scalar-relativistic ωB97M-V predicts that an isolated Cl⁰–Fe⁰ atom pair (lowest-energy state found, zero impact parameter, as a function of c.m. collision energy) (remark: not checked against measurements) has a classical turning point at 1000 eV of 0.4752 angstrom and a classical turning point at 3000 eV of 0.3184 angstrom.

scalar-relativistic PBE0 predicts that an isolated Rb⁰–Nb⁰ atom pair (lowest-energy state found, zero impact parameter, as a function of c.m. collision energy) (remark: not checked against measurements) has a classical turning point at 1 eV of 2.280 angstrom, a classical turning point at 3 eV of 2.040 angstrom, a classical turning point at 10 eV of 1.746 angstrom, a classical turning point at 30 eV of 1.473 angstrom, a classical turning point at 100 eV of 1.171 angstrom and a classical turning point at 300 eV of 0.905 angstrom.

scalar-relativistic Hartree-Fock predicts that an isolated Ca⁰–Ta⁰ atom pair (lowest-energy state found, zero impact parameter, as a function of c.m. collision energy) (remark: not checked against measurements) has a classical turning point at 300 eV of 0.846 angstrom, a classical turning point at 1000 eV of 0.609 angstrom and a classical turning point at 3000 eV of 0.4333 angstrom.

scalar-relativistic ωB97M-V predicts that an isolated C⁰–Cr⁰ atom pair (lowest-energy state found, zero impact parameter, as a function of c.m. collision energy) (remark: not checked against measurements) has a classical turning point at 1000 eV of 0.3306 angstrom and a classical turning point at 3000 eV of 0.2033 angstrom.